Simulation summary

Formula, Space group, Theory, Calculated band gap [eV], observed
GdTiNbO6 (gadolinium titanium niobate), Pna2_1, r2SCAN, 3.52, -
Bi2Ti2O7 (bismuth pyrotitanate), P3_1, r2SCANh, 3.75, "Bi2Ti2O7 (pyrochlore, Fd-3m): band gap 2.8 eV (approximate)"
BaCoN, Pnma, HSE06, 0.90, -
TiOCl2 (titanium oxydichloride), P6_3/mmc, HSE06+D3, 1.26, -